Computed values

With HSE06-D3(BJ)//r2SCAN+rVV10, we obtain for the reaction MoCl5 → MoCl4* + Cl* at a full inhibitor layer of trimethoxy(propyl)silane (bound by Si(nPr)(OMe)3 + H* → SiC5H13O2* + CH4O; 1.6 per nm²) on amorphous Ta2O5 with 4.7 OH per nm² (1.27 nm² cell) (remark: not checked against measurements; in the adsorbed product the ligand only bridges to the surface; one patch of a glass that a learned potential made; the slab has a lower form) a reaction energy with the products still adsorbed, referenced to the separated reactants of -1.29 eV.
With optB88-vdW//r2SCAN+rVV10, we obtain for the reaction [C6H5O3P]H* + Ru(EtCp)2 → [C6H5O3P]Ru(EtCp)* + EtCpH (Ru(EtCp)2 = bis(ethylcyclopentadienyl)ruthenium) at a full inhibitor layer of phenylphosphonic acid (bound by PhPO3H2 → PC6H6O3* + ½ H2; 1.9 per nm²) on clean Ru(0001) (1.57 nm² supercell) (remark: not checked against measurements) a reaction energy with the products still adsorbed, referenced to the separated reactants of -0.68 eV and an overall reaction energy, separated reactants to separated products of 1.19 eV.